{"compound": "Mg3Si2Te6", "space_group": "P-31c, no. 163", "method": "DFT-r2SCAN", "calculated density [g/cm3]": 4.61, "decomposition energy ΔEd (compound minus competing phases) [meV atom⁻¹]": 13, "cohesive energy per atom [eV atom⁻¹]": 3.18}